Calculations on Ir2Sb2TeS (No. 4) with HSEsol (remark: doubtful: it includes the strain energy of another functional's geometry) yield an energy of mixing from IrSbTe and IrSbS in the P213 structure of 73.31 meV/atom.